Calculated properties

monoclinic AuO (001) [C2/c], film thickness 5.1 Å
functional: PBEsol
EA: 5.98 eV

monoclinic MgAl$_{2}$GeO$_{6}$ (110) [C2/c], film thickness 12.5 Å
functional: r²SCAN
EA: 4.23 eV

monoclinic Sn$_{2}$ZrF$_{8}$ [C2/m], 2D sheet, 1L
functional: r2SCAN+rVV10
EA: 2.01 eV

monoclinic YScN$_{2}$ (010) [C2/m], film thickness 9.9 Å
functional: HSE03
EA: 2.10 eV

ZnTe [P6422], (11-20) surface, 7.1 Å film
functional: PBEsol
EA: 4.08 eV
observed: ZnTe (cubic, F-43m): electron affinity 3.53 eV (298 K)

hexagonal barium oxide (10$\bar{1}$0) [P6$_{3}$/mmc], film thickness 11.7 Å
functional: vdW-DF2
EA: 2.02 eV
observed: BaO (Fm-3m): electron affinity 1 eV

orthorhombic zinc oxide (100) [Pnma], film thickness 8.5 Å
functional: r²SCAN
EA: 4.42 eV
observed: ZnO (P63mc): electron affinity 4.2 eV (approximate value)

SrPb2Te3 [P-3m1], (11-20) surface, 11.5 Å film
functional: r²SCAN
EA: 3.38 eV

monoclinic In$_{2}$GaP$_{2}$As (010) [Cm], film thickness 4.1 Å
functional: HSE03
EA: 3.42 eV

trigonal CsScMnBr$_{6}$ (11$\bar{2}$0) [P312], film thickness 6.8 Å
functional: HSE06
EA: 3.17 eV

SrGeOSe2 [P212121], (100) surface, 4.6 Å film
functional: r2SCAN+rVV10
EA: 2.97 eV

orthorhombic In$_{2}$HfO$_{5}$ (001) [Cmcm], film thickness 16.1 Å
functional: HISS+SOC
EA: 2.93 eV

monoclinic Ba$_{2}$PdPH (100) [P2$_{1}$/m], film thickness 13.0 Å
functional: PBEsol
EA: 1.44 eV

monoclinic SrMg$_{2}$I$_{6}$ [C2/m], 2D sheet, 2-layer-thick film
functional: rev-vdW-DF2
EA: 3.18 eV

rhombohedral lutetium oxide (0001) [R$\bar{3}$c], film thickness 9.8 Å
functional: HSE06
EA: 1.04 eV
observed: Lu2O3 (Ia-3): electron affinity 2 eV

KNCO [R3m], (11-20) surface, 10.4 Å film
functional: HLE17
EA: 1.49 eV